Q: What does RPBE//rev-vdW-DF2 give for the reaction Ru(EtCp)(dmpd)* + O* → Ru(CH3C(CH)CHC(CH2)CH3)(EtCp)* + OH* on Ru(0001) (dmpd: 2,4-dimethylpentadienyl) (remark: an adsorbed state has a lower form, perhaps behind a barrier)?
A: The activation barrier from the separately adsorbed reactants is 1.23 eV.

Task: estimate the r2SCAN+rVV10//rev-vdW-DF2 result for the reaction HI* + Cl* → HCl* + I* on Mo(110) (remark: the same calculation in rev-vdW-DF2 missed its lab check).
Answer: activation barrier from the separately adsorbed reactants 0.22 eV

Task: estimate the r2SCAN+rVV10//rev-vdW-DF2 result for cyclo[C(CH)CHCHCHCH]* + O* → cyclo[C(C)CHCHCHCH]* + OH* on Rh(211) (remark: the same calculation in rev-vdW-DF2 missed its lab check; the slab's lower magnetic state isn't used).
Answer: activation barrier from the separately adsorbed reactants 0.82 eV

Task: estimate the optB88-vdW//rev-vdW-DF2 result for the conversion of hexafluoroacetylacetonate and HCOOH to hexafluoroacetylacetone (enol) and HCOO on iridium (211) (all species adsorbed) (Hhfac: hexafluoroacetylacetone (enol), hfac: hexafluoroacetylacetonate) (remark: the same calculation in rev-vdW-DF2 missed its lab check).
Answer: activation barrier from the separately adsorbed reactants 0.36 eV